First-principles data

## Mg-Pt-Al compound Mg₅Pt₆Al in Immm, #71, (001) surface plane, t_film = 12.4 Å
PBEsol results
N(E) within ~0.2 eV of E_F: 0.403 states/eV per atom

## Y₆AsSe₅ (010) in C2/m, #12, t_film = 18.1 Å
WC results
theoretical energy gap: 0.0 eV

## W-Mn compound WMn₂ in Fd3̄m, #227, neutral W antisite on the Mn site, supercell size: 24 atoms, chemical potential limit: W-rich
SevenNet-0 (machine-learned potential) results
ΔE_f: 0.5 eV

## Al₃Ga₄As₆Sb in R3m, #160, Ga-site Zn (site 1 of 4), on 1 of 12 sublattice sites
r2SCAN+D3(BJ) results
remark: doubtful
theoretical largest E_g near the Fermi energy: 0.760 eV

## orthorhombic CuGeO₃ in Pmma, #51, Cu-site Al, on 1 of 8 sublattice sites
HSE06+D3(BJ) results
remark: not the ground state; doubtful: it includes the strain energy of another functional's geometry
substitution energy: -3.9 eV

## Sr2Ca2Au in C2/m, neutral Ca vacancy (site 2 of 2), 30-atom cell, from the pure elements
HSE06 results
remark: doubtful: it includes the strain energy of another functional's geometry
ΔE_f: 0.8 eV

## Hf-Zr-Ag-Au compound Hf₄Zr₈AgAu₃ in I4/mmm, #139
SevenNet-l3i5 (machine-learned potential) results
bulk modulus K: 106 GPa

## CaSn3GeO9 in C2
r2SCAN results
average volume per atom: 14 Å³ per atom

## scandium aluminum nitride Sc₆AlN₇ in I4/mmm, #139, N-site C (site 2 of 4), dopant: C, 14.3%
r2SCAN results
remark: doubtful: the k-mesh, or the interpolation on it, may be too coarse
mean distance between the dopant and its 6 nearest neighbours: 2.272 Å

## Pb₇Se₂Te₅ in P1̄, #2, Pb-site Sn (site 1 of 4), on 1 of 14 sublattice sites
PET-OMat-S (machine-learned potential) results
substitution energy: 0.2 eV

## Sc3Hf3MnBi2 in P-62m, neutral Hf vacancy, 27-atom cell, from the pure elements
PBEsol results
ΔE_f: 2.0 eV

## strontium ruthenium zinc phosphide SrRuZnP in P4/nmm, #129, (100) surface plane, t_film = 11.8 Å
HSE06 results
remark: doubtful: it includes the strain energy of another functional's geometry
surface energy per unit area: 0.9 J m⁻²